formula, symmetry, system, theory, remark, result
amorphous InZnO_x (In/Zn = 1/3), -, "O atom (of a hydroxyl; neighbours Zn at 2.02 Å (which has 4 O), Zn at 2.06 Å (4 O), In at 2.20 Å (5 O); H at 0.990 Å; 0.99 Å from the defect) at interstitial H (charge +1; as a hydroxyl; nearest metals Zn at 2.4 Å, Zn at 2.4 Å, Zn at 2.6 Å, Zn at 2.6 Å and In at 2.6 Å), 1 eV broadening, energy scale calibrated to ZnO's measured peak", r²SCAN with half a core hole, such values missed their lab check; a learned potential made the glass, rising-edge energy at 0.25 Mb in the O K-edge absorption spectrum 533.41 eV; centre of gravity of the oxygen K-edge X-ray absorption spectrum over 528–548 eV 540.13 eV; O K-edge XAS peak position (only peak) 539.8 eV
cubic BAs (boron arsenide), F-43m, "N_As at the B core of the 90° Shockley partial dislocation, Burgers vector 1/6⟨112⟩, line along ⟨110⟩, glide plane (111), core structure: glide set, with the double-period reconstruction, one defect per 13.5 Å of line", HSE06 on r²SCAN geometries, the same calculation in r2SCAN missed its lab check in Si, "dislocation binding energy for a Fermi level 0.13 eV above the valence band maximum, positive if attractive 0.99 eV; dislocation binding energy for a Fermi level 0.98 eV above the valence band maximum, positive if attractive 0.95 eV"